At the r2SCAN with HSE06 band edges level, CaSi in contact with Si(110), with Li segregation (remark: this method failed its lab check) shows a ΦBn of 0.76 eV and a ΦBp of 0.36 eV.
At the r2SCAN+rVV10 with HSE06 band edges level, trigonal Ta₂C(0001)/rhombohedral B₆P(01-12) (remark: this method failed a lab check: a barrier's change between two metals on one substrate) shows a ΦBn of 1.13 eV and a ΦBp of 2.08 eV.
According to r2SCAN+rVV10 with HSE06 band edges, the anatase-type TiO₂(001)–Pd(111) interface has a ΦBn of 0.66 eV. Experiment gives Pd on TiO2 a Schottky barrier for electrons of 0.67 eV (initial value in air, before hydrogen exposure).
According to r2SCAN+rVV10 with HSE06 band edges, Fd-3m MgCu2(111) on R-3m BaTiF6(11-20) (remark: this method failed a lab check: a barrier's change between two metals on one substrate) has a ΦBn of 0.50 eV and a ΦBp of 6.14 eV.
According to r2SCAN with HSE06 band edges, Ni₃Si in contact with Si(111) (remark: this method failed its lab check) has a ΦBn of 0.60 eV and a ΦBp of 0.52 eV.
At the r2SCAN with HSE06 band edges level, In in contact with AlGaN₂(10-10) (remark: this method failed its lab check) shows a ΦBn of 1.76 eV and a ΦBp of 2.42 eV.
At the r2SCAN with HSE06 band edges level, IrGa on Ge(110) (remark: this method failed its lab check) shows a ΦBn of 0.70 eV and a ΦBp of -0.04 eV.
At the r2SCAN+rVV10 with HSE06 band edges level, orthorhombic PtGe(001)/cubic Mg₂Sn(110) (remark: this method failed a lab check: a barrier's change between two metals on one substrate) shows a ΦBn of 0.03 eV and a ΦBp of 0.01 eV.
At the r2SCAN with HSE06 band edges level, YRh₂ in contact with AlGaN₂(10-10) (remark: this method failed its lab check) shows a ΦBn of 2.45 eV and a ΦBp of 1.74 eV.
At the r2SCAN with HSE06 band edges level, Zr₃Cu₄Si₂ in contact with InAlP₂(110) (remark: this method failed its lab check) shows a ΦBn of 1.01 eV and a ΦBp of 1.22 eV.
According to r2SCAN with HSE06 band edges, Hf₅Ge₃ in contact with Ge(110) has a ΦBn of 0.48 eV and a ΦBp of 0.17 eV.
According to r2SCAN+rVV10 with HSE06 band edges, Im-3m Mo(110) on P-4m2 Si3Ge(112) [diamond structure (110)] (remark: this method failed a lab check: a barrier's change between two metals on one substrate) has a ΦBn of 0.32 eV and a ΦBp of 0.50 eV.